Calculated properties

Q: What does r2SCAN with spin–orbit coupling give for NaAgSnCl6 in P-31c, trigonal?
A: The valence spin splitting is 0.00 meV, the valence spin splitting coefficient α is 0.00 eV Å, the conduction spin splitting is 0.00 meV and the conduction spin splitting coefficient α is 0.00 eV Å.

Q: What does r2SCAN meta-GGA give for RbSbB2O6 in Pmn21?
A: The formation energy is -2.18 eV per atom.

Q: What does r2SCAN meta-GGA give for Sc2Ti2Sn2O in I4/mmm, tetragonal?
A: The nearest neighbours (Ti–O) is 2.10 Å, the nearest neighbours (Sc–O) is 2.31 Å and the nearest neighbours (Ti–Sn) is 2.96 Å.

Task: estimate the r2SCAN meta-GGA result for RhZn3 in I4/mmm.
Answer: formation energy -0.39 eV per atom

Task: estimate the r2SCAN+rVV10 result for Rb2AgInAs2 in Ibam, orthorhombic.
Answer: calculated least direct gap 0.64 eV

Task: estimate the r2SCAN meta-GGA result for Mg2AgSn in P21/m, monoclinic.
Answer: plasma frequency 5.24 eV, rms Fermi velocity 9.08 ×10⁵ m/s, resistivity times mean free path 17.3 ×10⁻¹⁶ Ω m², lowest plasma frequency 3.63 eV, highest plasma frequency 6.15 eV and resistivity times mean free path along best axis 13.7 ×10⁻¹⁶ Ω m²

Q: What does r2SCAN meta-GGA give for ScHfZrIn in P4/nmm, tetragonal?
A: The mean Bader basin volume (Sc) is 14.8 Å³, the mean Bader basin volume (Hf) is 20.9 Å³, the mean Bader basin volume (Zr) is 23.7 Å³ and the mean Bader basin volume (In) is 30.1 Å³.

Task: estimate the r2SCAN meta-GGA result for LaBi2O4Te in P4/mmm, tetragonal.
Answer: states at the Fermi level per eV per atom of its element (La 5d) 0.004, states at the Fermi level per eV per atom of its element (La 4f) 0.002, states at the Fermi level per eV per atom of its element (Bi 6s) 0.012, states at the Fermi level per eV per atom of its element (Bi 6p) 0.024, states at the Fermi level per eV per atom of its element (O 2p) 0.017 and states at the Fermi level per eV per atom of its element (Te 5s) 0.009

Q: What does r2SCAN meta-GGA give for Ag5Au6Al in Cmmm, orthorhombic?
A: The elastic constant (C44) is 41.6 GPa, the elastic constant (C55) is 44.4 GPa and the elastic constant (C66) is 25.1 GPa.

Task: estimate the HSE06 hybrid DFT result for Na3I2Br in Immm, orthorhombic.
Answer: calculated least direct gap 4.71 eV, calculated band gap with spin-orbit coupling 4.44 eV and calculated least direct gap with spin-orbit coupling 4.44 eV

Task: estimate the r2SCAN meta-GGA result for AgAu6Sb in Fmmm, orthorhombic.
Answer: interband ε2 (0.5 eV) 69, interband ε2 (0.75 eV) 70, interband ε2 (1 eV) 55, interband ε2 (1.25 eV) 38, interband ε2 (1.5 eV) 26 and interband ε2 (2 eV) 17

Task: estimate the r2SCAN+U shifted to the HSE06 gap result for TlNi(BO3)2 in R-3, rhombohedral.
Answer: calculated onset above band gap 0.10 eV, onset of direct absorption at 10 per μm 2.01 eV, direct absorption at 589 nm 13 per μm and efficiency of an ideal solar cell 0.5 μm thick by direct absorption 24.9 %

Task: estimate the r2SCAN+rVV10 result for AgAlTeS in Cc, monoclinic.
Answer: hole mass (at 19° from the normal to the bc plane) 0.34 m_e, hole mass (along b) 1.2 m_e and hole mass (at 19° from c) 1.6 m_e

Q: What does HSE06 hybrid DFT give for FeIn2SnO6 in P1?
A: The sizes of the largest moments within atomic spheres (Fe) is 3.43 μB.

Q: What does r2SCAN meta-GGA give for SrIrIn3 in Imma, orthorhombic?
A: The field gradient Vzz (Sr) is 2.18 ×10²¹ V/m², the field gradient's asymmetry (Sr) is 0.83, the quadrupole coupling size (Sr) is 16.1 MHz and the highest NQR line (Sr) is 2.53 MHz.

Q: What does r2SCAN+rVV10 give for La3ZnO in Cmcm, orthorhombic?
A: The nearest neighbours (La–O) is 2.57 Å and the nearest neighbours (La–Zn) is 3.16 Å.